Sc3PtZn2 (P-3m1, no. 164) was studied in r2SCAN, where its ρ0λ along c equals 16.27 10⁻¹⁶ Ω m².
Within vdW-DF-cx, RuCuGa (P4/nmm, no. 129) is found to have an electronic density of states near the Fermi level (within about 0.2 eV) of 0.611 states/eV per atom.
CdIr2Sn2 (P-3m1) was studied in HISS, where its softest optical mode frequency at q = 0 (negative if unstable) equals 82.79 cm⁻¹.
Sr4Zn (Pm-3m, no. 221) was studied in HSE06 (remark: doubtful), where its electronic density of states near the Fermi level (within about 0.2 eV) equals 1.401 states/eV per atom.
Within r2SCAN, HfTiMnRh (P4mm, no. 99) is found to have a calculated E_gap of 0.0 eV.
Within r²SCAN+D3(BJ), AlGaTe3 (Cmc21) (remark: doubtful) is found to have an average electron effective mass of 0.27 m0.
Within optB86b-vdW, Ni4CuAgAl6 (C2/m, no. 12) is found to have a calculated E_gap of 0.0 eV.
RbInO2 (R-3m) (+1.5% uniaxial strain along [0001]) was studied in r²SCAN+rVV10, where its calculated E_gap equals 2.7 eV.
Within PBEsol, Pt2SeS (Fmmm) (-2.25% uniaxial strain along [100], other dimensions held) (remark: without LO-TO splitting) is found to have a highest-frequency Γ mode without LO–TO splitting of 412 cm⁻¹.
Within HISS, AgTlSe2 (I-42d) (on the lattice of AgInSe2) is found to have a calculated lowest direct bandgap of 0.311 eV.
KNaPb2Br6 (R3, no. 146) ([1-100] axis strained by +2.4%, remaining dimensions unchanged) was studied in HSE06, where its calculated lowest direct bandgap equals 3.522 eV.
Within PBEsol, Cd3PbSn2S6 (Pm, no. 6) is found to have a theoretical density of 6.120 g/cm3, an average distance from each atom to its closest neighbor of 2.668 Å, a lattice parameter a of 5.751 Å, a unit-cell parameter b of 3.918 Å, a length of lattice vector c of 11.75 Å and an angle between the a and c axes of the conventional cell of 93.14 deg.